DFT results

With DFT (PBE), we obtain for LiFeNbO4 (space group Imma) (spins alternating (110) planes) a V/N of 11.6 A^3/atom.
Calculations on GeSSe3Sn (space group P3m1) (uniaxial [1-100] strain of +2%, laterally clamped) with revPBE+D3(BJ) (remark: doubtful: it relaxed to a cell whose proportions differ from the given one's by over 8%) yield an elastic strain energy of 3.139 meV per atom and a uniaxial stress (tension positive) of 2.184 GPa.
With DFT (PBEsol), we obtain for an isolated sheet of MoSe2 a valence band maximum below the vacuum level of 5.36 eV.
With DFT (PBE), we obtain for CdSeTeZn (space group Pmm2) (under biaxial strain of -0.8% in the (100) plane) a V/N of 29.3 A^3/atom.
With EAM (force field), we obtain for Co2FePd (space group Pmm2) a bulk elastic modulus of 166 GPa.
With DFT (PBE), we obtain for Cl6CsRbZr (space group F-43m) (ε_[110] = +0.8%, uniaxial) (remark: doubtful) an electron effective mass m* of 2.51 m₀.
Calculations on Al3LuN4 (space group P3m1) with hybrid DFT (HSE06) yield a computed energy band gap of 3.98 eV.
With DFT (PBEsol), we obtain for Ga2InC2 (space group I4/mmm) (remark: without LO-TO splitting) a highest phonon wavenumber at q = 0 (without LO–TO splitting) of 451 cm-1.
Calculations on MoRu (space group P4/mmm) (keeping the TaRu lattice) with r2SCAN+rVV10 yield a N(E) within ~0.2 eV of E_F of 1.595 states/eV per atom and a mean Fermi speed of 4.046 10⁵ m/s.
With DFT (PBE), we obtain for rock-salt ZnO (space group Fm-3m) (-3% biaxial strain in the (110) plane, other dimensions held) a lowest zone-center optical phonon frequency (negative if imaginary) of 247.2 cm-1 and an average electronic part of the relative permittivity of 5.242. In the lab, unstrained ZnO (wurtzite, P63mc) shows an electronic permittivity of 3.75.
With DFT (PBEsol), we obtain for AlC2Hf3 MAX phase a ΔE_f of -0.87 eV atom⁻¹.
With SevenNet-0 (machine-learned potential), we obtain for PrNi2B2C (space group I4/mmm) a V/N of 11.5 A^3/atom.